Simulation summary

At the r2SCAN-D4//ωB97X-D3(BJ) level, the gas-phase dissociative ionization e⁻ + SiH(OMe)2 → Si(OMe)2 + H⁺ + 2 e⁻ (remark: not checked against measurements) shows a 0 K thermochemical limit for the reaction of 15.53 eV.
According to PBE0-D3(BJ)//ωB97X-D3(BJ), the reaction Mg(SH)2(g) + e⁻ → Mg(SH)⁺(g) + SH⁻(g) + e⁻ (remark: not checked against measurements) has a 0 K thermochemical limit for the reaction of 8.62 eV.